First-principles data

Q: What does r²SCAN+rVV10 give for a (001)-oriented freestanding β-Ga2O3 (C2/m) film 4 cation layers thick (indices defined for lattice constants 12.2, 3.0, 5.8 Å, nothing adsorbed) (remark: not checked against measurements; it may have no barrier to the lower form; only metastable)?
A: The surface stress fxx (x along the 3.04 Å cell edge, tensile > 0) is 1.62 N/m, the surface stress component perpendicular to the 3.04 Å axis (positive in tension) is 1.25 N/m and the magnitude of the surface stress fxy (x along the 3.04 Å cell edge) is 0.26 N/m.